CdMg2Se4Zn [P4mm] was studied in DFT-PBE, where its heat of formation equals -0.81 eV/atom.
Within rev-vdW-DF2, ordered SnTe0.5Se0.5 [P4/mmm] is found to have a heat of formation of -0.36 eV/atom.